Simulation summary

Pd_2 on fully CH3-terminated Si(111) (one CH3 on each top Si atom) by r2SCAN+rVV10 (remark: a lower structure may have been missed; this method missed its lab check; reactions weren't searched for, so a lower one may exist) → relative energy of the surface-bond-cleaving geometry versus the lowest-lying intact geometry -2.58 eV
supported Ru_4 cluster on the θ-TaN(0001) surface with a complete NH layer in the next N positions by GGA-PBEsol (remark: an idealized termination; the same calculation in r2SCAN+rVV10 missed its lab check; reactions weren't searched for, so a lower one may exist) → relative energy of the surface-bond-cleaving geometry versus the lowest-lying intact geometry -0.77 eV
3-atom tantalum nucleus on the surface of monolayer MoS2 by r2SCAN+rVV10 (remark: this method missed its lab check; reactions weren't searched for, so a lower one may exist) → relative energy of the surface-bond-cleaving geometry versus the lowest-lying intact geometry -3.92 eV
a 6-atom Mn cluster on bare monoclinic HfO2(-111) by r2SCAN+rVV10 (remark: this method missed its lab check; reactions weren't searched for, so a lower one may exist) → relative energy of the surface-bond-cleaving geometry versus the lowest-lying intact geometry 0.06 eV